When GeSiC (No. 44) (under biaxial strain of -2% in the (001) plane) is calculated with DFT-PBEsol, the d_max from C to its first coordination shell is 2.017 Å and the strain perpendicular to the (001) plane is 1.896 %. We ran DFT-PBEsol on Ge5SnSiC5 (No. 6) (uniaxial [010] strain of -1%) and found that its d_max from C to its first coordination shell is 2.096 Å and its average transverse strain is 0.140 %. When PbSi4CGe4 (No. 44) is calculated with DFT-r2SCAN, the d_max from C to its first coordination shell is 2.078 Å. When CHfSiO6 (No. 1) (under biaxial strain of +2% in the (100) plane) is calculated with DFT-PBEsol, the d_max from C to its first coordination shell is 1.536 Å and the strain perpendicular to the (100) plane is -1.371 %.